Simulation summary

## Pd2RhH5 in I-4m2, tetragonal
r2SCAN results
calculated electronic band gap: 0.00 eV

## LiSiBO4 in R3, rhombohedral
DD-r2SCANH results
calculated electronic band gap: 10.52 eV